Computed values

crystal; symmetry; measured; method; B0 [GPa]
CdO; No. 194; CdO (monteponite, Fm-3m): bulk modulus 148 GPa (298 K, isothermal, K' fixed at 4); PET-OMAD-S (machine-learned potential); 116